rev-vdW-DF2 predicts that one calcium atom on an unsupported, defect-free monolayer of 1H-NbS2 (where it lands) has a Bader effective charge of Ca, positive for electron loss of 1.46 e, a Ca magnetic moment (Hirshfeld) of 0.00 μB, a total magnetic moment of 0 μB and a nearest-neighbour Ca–S distance of 2.57 Å.

HSE06-D3(BJ)//r2SCAN+rVV10 gives the reaction O-H* + Mo(C6H6)2 → O-Mo(C6H6)(C6H6·H)* on methyl-terminated amorphous SiO2 with residual OH (2.8 Si-CH3 and 1.4 OH per nm²), a model of SiOCH (1.45 nm² cell) (remark: r2SCAN+rVV10 missed its lab check on barriers; a lower path may exist; one patch of a glass that a learned potential made; the slab may have a lower form) an Ea from the adsorbed state of 1.63 eV.

B2GP-PLYP-D3(BJ)//ωB97X-D3(BJ) gives gaseous BH2 (name: boron dihydride) an AIE of 8.21 eV.

transition-state theory on rev-vdW-DF2//r2SCAN+rVV10 gives the reaction NH2* + aniline → NHPh* + NH3 (surface group's replacement) on Si(100)-(2×1), with one NH2 and one H on each dimer, and every NH2 on the same side of the row (1.18 nm² cell) (remark: not checked against measurements) a log10 of the rate constant (s⁻¹) for reaction from the adsorbed state at 100 °C of -4.2, a log10 of the rate constant (s⁻¹) for reaction from the adsorbed state at 200 °C of -0.8, a log10 of the rate constant (s⁻¹) for reaction from the adsorbed state at 300 °C of 1.5 and a log10 of the rate constant (s⁻¹) for reaction from the adsorbed state at 400 °C of 3.0.

ωB97M-V//ωB97X-D3(BJ) predicts that the gas-phase dissociative ionization e⁻ + MoCp2(NH2)2 → MoCp2(NH2)⁺ + NH2 + 2 e⁻ (remark: not checked against measurements) has a 0 K thermochemical limit for the reaction of 7.17 eV.

DFT-r2SCAN gives a C-for-N substitution in wurtzite aluminium nitride in #186 (net spin 1 μB at charge +4 and 0 μB at charge +3) (remark: it has rearranged away from the named sites; one charge is never the lowest (negative U); the spin is unsure; an unsure charge correction; one charge would lose its carrier to a band; this method missed its lab check) a (+4/+3) defect level above the top of the valence band of -0.10 eV and a (+4/+3) defect level below the bottom of the conduction band of 5.01 eV.

DFT-r2SCAN predicts that a Ta atom (bonded to 1 O at 2.13 Å, 5 N at 2.22 to 2.30 Å and 1 Ta at 2.80 Å; in the electrode's outer plane) in a stack of amorphous HfO2 film with TaN(001) top and bottom electrodes (remark: one small model of the interface) has a topological (Bader) charge of Ta in the ground state of 1.86 e.

HSE06 ΔSCF predicts that the mean line of the regular Ga atoms inside the Al0.5Ga0.5N in a stack of coherent epitaxial film of Al0.5Ga0.5N on the (0001) surface of GaN (remark: one small model of the interface; the alloy is an ordered stand-in; includes this model's interface dipole) has a ΔBE(Ga 2p) vs. the GaN interior mean of 0.18 eV.